Simulation summary

r2SCAN with spin–orbit coupling run on AgO₇SbSe₂ (Cmcm) finished: valence-band spin-splitting energy = 0.00 meV, VB spin-splitting coefficient α = 0.00 eV Å, magnitude of the conduction-band spin splitting = 0.00 meV, spin-splitting coefficient α_CB = 0.00 eV Å